DFT results

Task: estimate the r²SCAN result for monoclinic Mg$_8$In$_2$Sb (space group C2/m).
Answer: minimum magnesium–indium bond distance d$_{min}$ 3.08 angstrom and minimum magnesium–antimony bond distance d$_{min}$ 3.17 angstrom